Calculated properties

NaGa2Al2 in I4/mmm was studied in LDA, where its density equals 3.84 g/cm³ and its states at Fermi level equals 0.19 per eV per atom. Within r2SCAN, rhombohedral F3Ga in R-3c, no. 167 is found to have a density of 4.56 g/cm³ and a cohesive energy of 4.27 eV/atom. Measurements on it find a density of 4.47 g/cm³ (rhombohedral) and a cohesive energy of 4.35 eV per atom (heats of formation). Ca(SCN)2 in C2/m was studied in r2SCAN+rVV10, where its density equals 2.09 g/cm³, its energy above competing phases equals 239 meV/atom and its cohesive energy equals 5.25 eV/atom. Within r2SCAN+rVV10, cubic Br6Cs2NePd in Fm-3m, no. 225 is found to have a density of 4.55 g/cm³, an energy above competing phases of 21 meV/atom and a cohesive energy of 2.55 eV/atom.